Simulation summary

crystal; symmetry; case; functional; outward relaxation of surface F atoms relative to the slab center [angstrom]
rhombohedral AgMgF3; R-3c; (11-20) slab, outermost layer 2 F, subsurface F; r2SCAN; -0.27